We ran r2SCAN on SbO(SO₄) (P-1, triclinic) and found that its number of electrons in occupied 2p states per O atom is 4.9 and its centre of gravity of the occupied O 2p states with respect to the top of the valence band is -3.95 eV.